DFT results

## Ag5Pt6 in C2/m, #12
DFT-r2SCAN results
450 nm reflectance: 59 %
550 nm reflectance: 64 %
633 nm reflectance: 68 %
650 nm reflectance: 69 %

## InBa6I5 in C2/m, #12
r2SCAN+rVV10 results
average Bader volume per Ba atom: 32.5 Å³
average Bader volume per In atom: 63.0 Å³
average Bader volume per I atom: 52.9 Å³

## Cu2SrBS4 in I-42m, #121
DFT-r2SCAN results
density of states at the Fermi level: 0.45 per eV per atom

## Sc2SrRa2O6 in I4/mmm, #139
DFT-r2SCAN results
m_n* parallel to the (001) plane: 0.98 m_0

## AlCu2GeTe4 in I-42m, #121
r2SCAN+rVV10 results
450 nm reflectance: 33 %
550 nm reflectance: 28 %
633 nm reflectance: 27 %
650 nm reflectance: 28 %

## C17H12BrClN2O in P-1, #2
r2SCAN+rVV10 results
electron occupation of the 2p subshell per nitrogen atom: 3.1
DOS-weighted average of E − E_VBM over occupied N 2p states: -4.82 eV
electron occupation of the 4p subshell per bromine atom: 5.0
DOS-weighted average of E − E_VBM over occupied Br 4p states: -2.45 eV
electron occupation of the 3p subshell per chlorine atom: 5.0
DOS-weighted average of E − E_VBM over occupied Cl 3p states: -3.46 eV

## MoRhPd4 in P2/m
DFT-r2SCAN results
saturation magnetic polarisation J_s: 0.013 T
degree of spin polarisation at the Fermi energy: -1 %

## Ir5Zr4Ca in P4/mmm, #123
DFT-r2SCAN results
wavelength of the reflectance dip: 490 nm
reflectance R(λ_dip): 35 %

## ZrPu2K3S6 in C2/m, #12
r2SCAN+rVV10 results
Pu 6d projected DOS at the Fermi level (states/eV per Pu atom): 0.20
Pu 5f projected DOS at the Fermi level (states/eV per Pu atom): 1.43
Zr 4d projected DOS at the Fermi level (states/eV per Zr atom): 0.92
S 3p projected DOS at the Fermi level (states/eV per S atom): 0.038

## Sn3Ni2Sc in I4/mmm, #139
DFT-r2SCAN results
density of states at the Fermi level: 0.49 per eV per atom

## SnAu2Ca in P6_3/mmc, #194
DFT-r2SCAN results
average QTAIM charge of Ca: 1.45 e
average QTAIM charge of Au: -0.89 e
average QTAIM charge of Sn: 0.33 e

## Cs2SrHgCl6 in Fm-3m
r2SCAN+rVV10 results
E_hull: 31 meV per atom
crystal binding energy relative to isolated atoms: 3.29 eV/atom
ρ: 3.93 g/cc
DFT+SOC formation energy: -2.074 eV/atom

## Pa4NpO10 in R-3m
DFT-r2SCAN results
average QTAIM charge of Pa: 2.76 e
average QTAIM charge of Np: 2.24 e
average QTAIM charge of O: -1.33 e

## ZrSi2O6 in C2/c
DFT-r2SCAN results
stiffness matrix element C44: 42.8 GPa
stiffness matrix element C55: 50.5 GPa
stiffness matrix element C66: 86.8 GPa
stiffness matrix element C15: 2.8 GPa
stiffness matrix element C25: -3.6 GPa
stiffness matrix element C35: -16.1 GPa

## RbBF4 in Pnma
DFT-r2SCAN results
G: 7.2 GPa
Young's modulus E: 19.2 GPa
Poisson's coefficient ν: 0.34
ρ: 3.15 g/cc
bulk modulus (K): 20.2 GPa
universal anisotropy index A^U: 2.0

## ZrPdSe2 in P2_1/c, #14
r2SCAN+rVV10 shifted to the HSE06 gap results
long-wavelength index of refraction: 3.59
ε_∞: 12.9
589 nm refractive index: 3.94
long-wavelength birefringence: 0.939
double refraction for 589 nm light: 1.082
direct absorption edge (α = 1 μm⁻¹): 0.70 eV